1. H scission step AlH2(N(CH3)3)* → AlH(N(CH3)3)* + H* on the Al termination of Ni2Al3(10-11): rev-vdW-DF2 Al-H distance in the transition state (breaking bond) 2.82 Å, magnitude of the transition state's imaginary frequency (rigid slab) 424 cm-1, net Bader charge on the adsorbate in the transition state -0.94 e, zero-point correction to the forward barrier -0.07 eV
2. amorphous oxide of Ga and Zn in the atomic ratio 2:1, Zn atom (bonded to 4 O; 2.77 Å from the defect) at an O vacancy (charge 0; the missing O was bonded to 2 Ga and 2 Zn; nearest metals Ga at 1.6 Å, Ga at 1.8 Å, Zn at 2.5 Å, Zn at 2.6 Å and Zn at 2.8 Å): r2SCAN meta-GGA (remark: such values missed their lab check; a learned potential made the glass) quadrupole coupling C_Q of ⁶⁷Zn 23.3 MHz, field-gradient asymmetry η 0.50